Computed values

| Compound | Space group | Case | Functional | Density of states within about 0.2 eV of the Fermi level [states/eV per atom] |
|---|---|---|---|---|
| Ga4Co3(0001) surface | R-3m | 19.2 Å film | DFT-LDA | 0.684 |